1. H4MnO2Cl2 (C2/m): r2SCAN+D3(BJ) (remark: not the ground state) average bond length from O to its 2 closest atoms 0.976 angstrom